Computed values

r2SCAN+D3(BJ) predicts that the (001) surface of LiScSi2O6 in C2/c (5.0 Å film) has an electron affinity of 2.73 eV.
SevenNet-0+D3(BJ) (machine-learned potential) gives a sheet of CdSbO2F in P21/m (1 layer) a formation energy of -1.43 eV/atom.
r2SCAN meta-GGA gives the point defect Ru_Ir (site 1 of 3) in La2Ir4InGa3 in P-4m2, No. 115 (12.5% Ru substitution) a lattice constant a of 4.356 Å, a lattice constant c of 10.37 Å, a mean distance from the doped site to its 4 nearest neighbours of 2.476 Å and a change in volume per atom of 0.185 %.
OFR2 predicts that a (110) film of La3CuO6 (about 10 Å thick (on the ordered crystal's own axes)) has an electron affinity of 4.25 eV.
MS1 gives the point defect Ru_Hf in scheelite-type hafnium germanate (1-in-4 replacement) a net spin moment of the cell of 2 μB and a largest spin moment on one atom of 1.553 μB.
r2SCAN meta-GGA gives SrYIr4 in F-43m, No. 216 a density of states within about 0.4 eV of the Fermi level of 0.733 states/eV per atom.
DFT (PBEsol) predicts that LaScPd2 in P4/mmm, No. 123 has a density of states within about 0.2 eV of the Fermi level of 0.933 states/eV per atom, a mean Fermi velocity of 4.219 10⁵ m/s, a shear modulus (Hill average) of 23.97 GPa, a Young's modulus (Hill average) of 66.33 GPa, an elastic constant C11 of 117.9 GPa and an elastic constant C12 of 77.46 GPa.
DFT (PBEsol) predicts that the (101) surface of TiNiGe2 in P4/nmm (10.1 Å film) has a surface energy of 1.75 J/m2.
r2SCAN+SOC predicts that a BaZnGa(11-20) slab in P63/mmc, No. 194 (film thickness 10.9 Å) has a surface energy of 0.71 J/m2.
HSE06+D3(BJ) gives the point defect Bi_Hf in HfZrTiTe6 in P3m1, No. 156 (1-in-4 replacement) a density of states within about 0.4 eV of the Fermi level of 0.242 states/eV per atom.
r2SCAN meta-GGA gives a (001) film of NiAu (about 14 Å thick, with Ag for the outermost Au) a density of states within about 0.2 eV of the Fermi level of 0.744 states/eV per atom, a spin polarisation near the Fermi level of -54.95 % and a largest spin moment on one atom of 0.717 μB.
r2SCAN meta-GGA predicts that the (10-10) surface of MgZn2O3 in P-3m1 (5.2 Å film) has an electron affinity of 4.70 eV.
r2SCAN meta-GGA predicts that Cl substituting for C in AgBC4N4 in P-43m (3.57% Cl) has a net spin moment of the cell of 1 μB and a largest spin moment on one atom of 0.607 μB.
PET-OMat-S (machine-learned potential) gives a neutral Tl vacancy (site 1 of 2) in Tl6SI4 in P4/mnc (44-atom cell, from the pure elements) a formation energy of 0.96 eV.
r2SCAN meta-GGA gives the point defect S_I in Sr2OI2 in Ibam, No. 72 (1-in-12 replacement) a substitution energy of 2.05 eV.
r2SCAN meta-GGA gives Fe2CoPt5Ni4 in P1, No. 1 a density of 14.60 g/cm³, a mean distance to the nearest neighbour of 2.517 Å, a lattice constant a of 5.368 Å, a lattice constant b of 5.866 Å, a lattice constant c of 5.899 Å and a mean distance from Pt to its 12 nearest neighbours of 2.672 Å.
r2SCAN meta-GGA gives the point defect Pt_Ag (12-fold site) in Ag2Cu3Al5 in Cm, No. 8 (16.7% Pt substitution) a lattice constant a of 12.37 Å, a lattice constant b of 4.151 Å, a lattice constant c of 7.144 Å, a mean distance from the doped site to its 12 nearest neighbours of 2.736 Å and a change in volume per atom of -0.849 %.
optB88-vdW gives a BaMgAu2Zn2(10-10) slab in P-3m1, No. 164 (film thickness 3.9 Å) (remark: doubtful: it includes the strain energy of another functional's geometry) a surface energy of 1.20 J/m2.
r2SCAN meta-GGA gives an YNi4As2(0 0 1) slab in P42/mnm, No. 136 (film thickness 9.3 Å) a density of states within about 0.2 eV of the Fermi level of 0.826 states/eV per atom.
PET-OMAD-S (machine-learned potential) gives an Y4SeS2(11-20) slab in R-3m, No. 166 (film thickness 3.8 Å) a surface energy of 1.11 J/m2.
vdW-DF2 predicts that infinite-layer PrNiO2 has a density of states within about 0.4 eV of the Fermi level of 1.224 states/eV per atom, a spin polarisation near the Fermi level of 77.75 % and a largest spin moment on one atom of 1.950 μB.
HSE06 hybrid DFT gives a CsICl6(11-20) slab in R-3m, No. 166 (film thickness 15.0 Å) a calculated band gap of 3.07 eV.
DFT-LDA gives Al2B4AsP3Sb2 in Cm, No. 8 (remark: doubtful: it includes the strain energy of another functional's geometry) an energy of mixing from AlB2P2Sb and AlB2As2Sb in the P3m1 structure of -22.95 meV/atom.
MS-PBEl predicts that AgPSe in Pnma, No. 62 (remark: doubtful: it includes the strain energy of another functional's geometry) has a formation energy of 0.01 eV/atom.